Computed values

tetragonal ZnBeO2 (zinc beryllium oxide) (space group I-42d, #122) by HSE → minimum vertical separation between the two lowest conduction bands near the CBM (HSE06, up to 5 eV) 2.76 eV
CaGe4O9 (space group C2) by HSE → minimum vertical separation between the two lowest conduction bands near the CBM (HSE06, up to 5 eV) 2.99 eV
monoclinic LaYO2(O2) (space group Cm, #8) by HSE → minimum vertical separation between the two lowest conduction bands near the CBM (HSE06, up to 5 eV) 0.89 eV
ZnAlAsSe (space group R3m), carriers: electrons by HSE → minimum vertical separation between the two lowest conduction bands near the CBM (HSE06, up to 5 eV) 0.83 eV
orthorhombic Zn2TaN3 (zinc tantalum nitride) (space group Cmc21, #36) by HSE → minimum vertical separation between the two lowest conduction bands near the CBM (HSE06, up to 5 eV) 0.94 eV
tetragonal ordered Ba0.5Sr0.5TiO3 (space group I4mm, #107), carriers: electrons by HSE → minimum vertical separation between the two lowest conduction bands near the CBM (HSE06, up to 5 eV) 0.31 eV
calcium magnesium orthosilicate olivine by HSE → minimum vertical separation between the two lowest conduction bands near the CBM (HSE06, up to 5 eV) 1.28 eV
zircon-type praseodymium orthovanadate by HSE (remark: without spin-orbit coupling) → minimum vertical separation between the two lowest conduction bands near the CBM (HSE06, up to 5 eV) 0.84 eV
tetragonal ordered Hg0.5Cd0.25Zn0.25S (space group I-4, #82), carriers: both by HSE → minimum vertical separation between the two lowest conduction bands near the CBM (HSE06, up to 5 eV) 2.71 eV, HSE06 hole effective mass along the lightest direction 0.79 m₀, maximum effective mass of holes over all directions with the HSE06 hybrid functional 0.89 m₀, assured m*_DOS,h (HSE06) 1.96 m₀, HSE06 hole complexity factor 3.5, assured hole Fermi surface complexity factor (HSE06) 3.5
tetragonal Ba3Sn2O7 (barium tin oxide) (space group I4/mmm, #139) by HSE → minimum vertical separation between the two lowest conduction bands near the CBM (HSE06, up to 5 eV) 1.88 eV
scheelite-type AgTcO4 (space group I41/a) by HSE → minimum vertical separation between the two lowest conduction bands near the CBM (HSE06, up to 5 eV) 0.29 eV
TlPaO3 (space group Pm-3m) by HSE → minimum vertical separation between the two lowest conduction bands near the CBM (HSE06, up to 5 eV) 0.31 eV
olivine-type cadmium orthogermanate (space group Pnma, #62) by HSE → minimum vertical separation between the two lowest conduction bands near the CBM (HSE06, up to 5 eV) 1.80 eV
trigonal PrTiSbO6 (space group P312, #149) by HSE (remark: without spin-orbit coupling) → minimum vertical separation between the two lowest conduction bands near the CBM (HSE06, up to 5 eV) 0.76 eV
orthorhombic Al4SiC4 (space group Pnma, #62) by HSE → minimum vertical separation between the two lowest conduction bands near the CBM (HSE06, up to 5 eV) 0.00 eV
hexagonal Pb3Mg2O8 (lead magnesium oxide) (space group P63mc, #186) by HSE → minimum vertical separation between the two lowest conduction bands near the CBM (HSE06, up to 5 eV) 1.60 eV
tetragonal ordered Cd0.5Zn0.5S (space group P-4m2, #115), carriers: electrons by HSE → minimum vertical separation between the two lowest conduction bands near the CBM (HSE06, up to 5 eV) 1.91 eV
orthorhombic Sr2CaWO6 (strontium calcium tungsten oxide) (space group Pmmn, #59) by HSE → minimum vertical separation between the two lowest conduction bands near the CBM (HSE06, up to 5 eV) 0.00 eV
cubic Pb2MgTeO6 (space group Fm-3m, #225) by HSE → minimum vertical separation between the two lowest conduction bands near the CBM (HSE06, up to 5 eV) 1.11 eV
orthorhombic Ba4MgSi2N6 (space group Fddd, #70) by HSE → minimum vertical separation between the two lowest conduction bands near the CBM (HSE06, up to 5 eV) 0.35 eV
triclinic Ti2ON2 (space group P1, #1) by HSE → minimum vertical separation between the two lowest conduction bands near the CBM (HSE06, up to 5 eV) 0.72 eV
monoclinic zirconium tungstate (ZrW2O8) (space group C2/c, #15) by HSE → minimum vertical separation between the two lowest conduction bands near the CBM (HSE06, up to 5 eV) 0.18 eV
Mg2GeO4 (space group Fd-3m) by HSE → minimum vertical separation between the two lowest conduction bands near the CBM (HSE06, up to 5 eV) 1.55 eV
SrHo2Al2O7 (space group I4/mmm) by HSE (remark: without spin-orbit coupling) → minimum vertical separation between the two lowest conduction bands near the CBM (HSE06, up to 5 eV) 0.62 eV